First-principles data

Calculations on the (110) Ti4VPd3 surface (P4/mmm) (8.1 Å thick film) with r2SCAN yield a mean nearest-neighbour distance of 2.651 Å, an extent of the slab's atomic coordinates along the surface normal of 6.497 Å and a shortest nearest-neighbor distance of 2.497 Å.
Calculations on a neutral Sn-on-Rh antisite defect (SnRh) (site 3 of 3) in La2Rh4CuSn3 (P-4m2) (simulation box of 30 atoms) with r²SCAN+SOC yield a density of electronic states g(E) within roughly 0.4 eV on either side of the Fermi level of 0.520 states/eV per atom.
Calculations on USiSe (I4/mmm) with PBEsol yield a magnetization M of 0.51 μB/atom.
With PBEsol+D3, we obtain for a substitutional K impurity at the Sr site (KSr) in SrZnF4 (C2/c) (substitution level 1/4) (remark: doubtful: it includes the strain energy of another functional's geometry) a substitution energy E_sub of 6.79 eV.
Calculations on MgAgAs-type TiPtGe with PBEsol+DMFT yield a maximum long-time d-shell magnetic moment in the paramagnetic phase of 0.030 μ_B and an instantaneous d-shell moment (maximum over sites) of 1.573 μ_B.
Calculations on Ga substituting for Cu in chalcopyrite CuBSe2 (I-42d) (1 in 8) with r²SCANh (remark: doubtful) yield a net spin magnetic moment per cell of 0.250 μ_B and a largest local spin magnetic moment μ_spin of 0.056 μ_B.
With HSE06, we obtain for the (001) NaAg2Cl3 surface (I4/mmm) (16.4 Å thick film) an ionization energy of 6.56 eV.
With vdW-DF3-opt2, we obtain for the (001) YAu2 surface (I4/mmm) (8.9 Å thick film) a computed bandgap of 0.00 eV.